Task: estimate the HSE06 hybrid DFT result for Ag1 Hf4 Pd1 in Cmmm, no. 65.
Answer: formation energy from the elements -0.33 eV/atom

Q: What does r2SCAN meta-GGA give for Cd6TeSe5 in Cm?
A: The formation energy from the elements is -0.72 eV/atom.

Task: estimate the vdW-DF3-opt2 result for BaCaZn in P4/nmm.
Answer: formation energy from the elements -0.19 eV/atom

Q: What does SCAN+rVV10 give for Ga2S2Te in Cc?
A: The formation energy from the elements is -0.61 eV/atom.

Q: What does SOGGA give for K1 Na1 Sc1 Te4 Y1 in P2/m, no. 10 (remark: doubtful: it includes the strain energy of another functional's geometry)?
A: The formation energy from the elements is -1.20 eV/atom.

Task: estimate the vdW-DF-cx result for Co5 Ir1 in C2/m, no. 12 (remark: doubtful: it includes the strain energy of another functional's geometry).
Answer: formation energy from the elements 0.05 eV/atom

Task: estimate the SevenNet-0 (machine-learned potential) result for ordered InSb0.25P0.75 in Cm, no. 8.
Answer: formation energy from the elements -0.15 eV/atom

Q: What does DFT (PBEsol) give for Cd1 Mg1 Se3 Zn1 in P1, no. 1?
A: The formation energy from the elements is -0.81 eV/atom.

Q: What does SevenNet-l3i5 (machine-learned potential) give for In1 O2 S1 Ti4 in P-6m2, no. 187?
A: The formation energy from the elements is -1.65 eV/atom.

Q: What does BLYP give for Cu1 O2 Sn1 in P63/mmc, no. 194 (remark: doubtful: it includes the strain energy of another functional's geometry)?
A: The formation energy from the elements is -0.55 eV/atom.

Task: estimate the MS0 result for CdTiTeO6 in P312.
Answer: formation energy from the elements -1.92 eV/atom

Task: estimate the PET-MAD-S 1.6+D3(BJ) (machine-learned potential) result for Ba1 F1 Mg1 N1 in P4/nmm, no. 129.
Answer: formation energy from the elements -2.10 eV/atom

Task: estimate the r2SCAN+SOC result for Al1 Au2 Ca1 in P63/mmc, no. 194.
Answer: formation energy from the elements -0.73 eV/atom

Task: estimate the DFT (PBEsol) result for Br6 Ni1 Ra1 in R-3m, no. 166.
Answer: formation energy from the elements -1.07 eV/atom

Q: What does DFT-LDA give for MoPt3 in R-3m (remark: doubtful: it includes the strain energy of another functional's geometry)?
A: The formation energy from the elements is -0.18 eV/atom.

Q: What does r2SCAN+D3(BJ)-ATM give for Bi1 In3 O16 Ta4 in P1, no. 1 (remark: doubtful: it includes the strain energy of another functional's geometry)?
A: The formation energy from the elements is -2.56 eV/atom.